Simulation summary

When AlB5N3P3 (P-6m2) is calculated with rev-vdW-DF2, the volume is 12.9 Å^3/atom.